formula & symmetry & method & remark & result \\
\hline
TaCuSn$_{2}$ & P4/nmm & DFT-r2SCAN & metallic, and in good metals electrons carry most of the heat & ratio of bulk to shear moduli (K/G) 2.86; compressional wave velocity 4.14 km s⁻¹; v$_{t}$ 2.02 km s⁻¹; v$_{m}$ 2.27 km s⁻¹; Debye temperature 255 K; minimum phonon thermal conductivity 0.65 W/(m·K) \\
RbCeSiS$_{4}$ & P2$_{1}$ & r2SCAN+rVV10 & - & E$_{f}$ -1.67 eV atom⁻¹ \\
Hf$_{2}$TiZn & P4/mmm & DFT-r2SCAN & - & plasma energy 3.12 eV; RMS Fermi velocity 2.92 ×10⁵ m/s; interconnect figure of merit ρλ 15.6 ×10⁻¹⁶ Ω m²; smallest principal plasma frequency 2.95 eV; Drude plasma energy (maximum over directions) 3.45 eV; resistivity × MFP along the best axis 12.5 ×10⁻¹⁶ Ω m² \\
Na$_{2}$FeGeS$_{4}$ & I$\bar{4}$ & DFT-r2SCAN & - & NN Ge–S separation 2.23 Å; NN Fe–S separation 2.31 Å; NN Na–S separation 2.75 Å \\